First-principles data

When aluminum vacancy (V_Al) in the vicinity of the Al2O3/Al0.25Ga0.75N(0001) interface (interface 2: N-polar Al0.25Ga0.75N(000-1) against Al2O3, site 4.1 Å into Al0.25Ga0.75N with 4 N neighbours) is calculated with HSE06 (remark: one site in one model; a broken-symmetry spin state; this method missed its lab check), the effective correlation energy U (charge 0) is 0.61 eV.

When O interstitial near the amorphous Al2O3/amorphous In3GaZn2O8 interface (a-In3GaZn2O8, 7.3 Å from interface 2, neighbours 1 In + 1 O + 1 Zn at q = +2, 2 In + 2 Zn at q = -2) is calculated with TASK (remark: one site in one model; the same calculation in HSE06 missed its lab check), the effective correlation energy U (charge 0) is 0.71 eV and the effective correlation energy U (charge -1) is -0.19 eV.

When near-interface Hf_Si in the HfO2/Si(001) system (8.1 Å into the Si from interface 2, the lower (001) face of Si against HfO2, at a site bonded to 4 Si) is calculated with r2SCAN (remark: one site in one model; includes a wider rearrangement of the stack; its depth differs with its charge), the effective correlation energy U (charge +1) is -0.44 eV and the effective correlation energy U (charge 0) is 2.08 eV.

When molybdenum on the aluminum site near the a-Al2O3/1L-MoS2 interface (within a-Al2O3, 5.0 Å beyond interface 1, first shell of 4 O) is calculated with HSE06+D3(BJ) (remark: one site in one model; includes a wider rearrangement of the stack; not converged with the cell's size; this method missed its lab check), the effective correlation energy U (charge +2) is 1.25 eV.

When interstitial nitrogen near the interface of SiO2 on Si3N4 (3.1 Å into amorphous Si3N4 from interface 1, bonded to 1 N + 2 Si at charge +1 and to 3 Si at charge -3) is calculated with HISS (remark: one site in one model; the same calculation in HSE06 missed its lab check), the effective correlation energy U (charge 0) is 0.83 eV, the effective correlation energy U (charge -1) is 1.98 eV and the effective correlation energy U (charge -2) is -0.25 eV.

We ran HSE06 on Cl interstitial near the amorphous HfO2/amorphous In3GaZn2O8 interface (located 0.3 Å inside the amorphous In3GaZn2O8 layer from interface 2, coordinated by 1 O + 1 Zn at charge +1 and by 2 Hf + 1 Zn at charge -1) (remark: one site in one model; includes a wider rearrangement of the stack; the defect moves or rebonds away from this site; not converged with the cell's size; this method missed its lab check) and found that its effective correlation energy U (charge 0) is -1.30 eV.

We ran HISS on an In vacancy near the interface of Al2O3 on As-terminated In0.5Ga0.5As(001) (8.4 Å into the In0.5Ga0.5As from interface 2, the lower As-terminated (001) face of In0.5Ga0.5As against Al2O3, at a site bonded to 4 As) (remark: one site in one model; the defect moves or rebonds away from this site; not converged with the cell's size; the same calculation in HSE06 missed its lab check) and found that its effective correlation energy U (charge +2) is -0.41 eV and its effective correlation energy U (charge +1) is 0.91 eV.

When interstitial O in amorphous In-Ga oxide (In:Ga = 1:2) (at a site where it rests at charge 0 as a peroxide ion, with O bonded to Ga at 1.95 Å, In at 2.18 Å, and O bonded to In at 2.14 Å, In at 2.15 Å) is calculated with HISS (remark: a learned potential made the glass; not checked against measurements, and a related check on crystals missed; a single hole may be bound too weakly; one site in one model; includes a lasting rearrangement of the glass), the effective correlation energy U is -1.56 eV.

When O interstitial near the amorphous Al2O3/amorphous SiO2 interface (located 0.5 Å inside the amorphous Al2O3 layer from interface 2, coordinated by 1 O + 1 Si at charge +1 and by 1 Al + 1 Si at charge -2) is calculated with HSE06 (remark: one site in one model; the defect moves or rebonds away from this site; not converged with the cell's size; this method missed its lab check), the effective correlation energy U (charge 0) is 0.77 eV.

We ran HSE06 on the C_Si defect near the SiO2/4H-SiC(11-20) interface after nitridation of the SiO2 (4H-SiC side of interface 1, depth 3.7 Å, site with 4 C neighbors) (remark: one site in one model; this method missed its lab check) and found that its effective correlation energy U (charge 0) is 3.07 eV and its effective correlation energy U (charge -1) is 0.22 eV.

When an O vacancy near the interface of ZrO2/SiO2 on Si(001) (2.3 Å into amorphous SiO2 from interface 3 (second SiO2/ZrO2 interface), site bonded to 2 Si) is calculated with HISS (remark: one site in one model; includes a wider rearrangement of the stack; not converged with the cell's size; the same calculation in HSE06 missed its lab check), the effective correlation energy U (charge +1) is -1.91 eV.

When interstitial O2 in a-InGaZnO with In:Ga:Zn = 1:1:2 (at a site beside a void where it rests at charge 0 as a triplet O2 molecule, with O bonded to Zn at 2.38 Å, Zn at 2.41 Å, and O bonded to no metal) is calculated with HISS (remark: a learned potential made the glass; not checked against measurements, and a related check on crystals missed; one site in one model), the effective correlation energy U is 0.00 eV.

When a Ga vacancy near the SiO2/GaN(1-100) interface (3.4 Å inside the GaN layer from interface no. 2, 4-fold N coordination) is calculated with TASK (remark: one site in one model; a broken-symmetry spin state; the same calculation in HSE06 missed its lab check), the effective correlation energy U (charge 0) is 0.91 eV.

When an Al vacancy near the interface of pseudomorphic Al0.25Ga0.75N on GaN(0001) (3.5 Å into the Al0.25Ga0.75N from interface 2, the N face, (000-1), of GaN against Al0.25Ga0.75N, at a site bonded to 4 N) is calculated with HISS (remark: one site in one model; a broken-symmetry spin state; the same calculation in HSE06 missed its lab check), the effective correlation energy U (charge 0) is 0.24 eV.

We ran HSE06 on Ge at an interstitial site near the interface between HfO2/SiO2 and strained Si0.75Ge0.25(001) (in-plane lattice parameter of Si) (7.0 Å into the Si0.75Ge0.25 from interface 4, the lower (001) face of Si0.75Ge0.25 against SiO2, bonded to 2 Ge + 4 Si at charge +2, bonded to 3 Si at charge -2) (remark: one site in one model; this method missed its lab check) and found that its effective correlation energy U (charge +1) is -0.49 eV and its effective correlation energy U (charge 0) is 0.81 eV.

We ran r2SCAN on an As vacancy near the interface of pseudomorphic In0.5Al0.5As on In0.5Ga0.5As(001) (0.7 Å into the In0.5Ga0.5As from interface 1, at a site bonded to 1 Al + 1 Ga + 2 In) (remark: one site in one model; the same calculation in HSE06 missed its lab check) and found that its effective correlation energy U (charge 0) is -0.03 eV and its effective correlation energy U (charge -1) is 0.43 eV.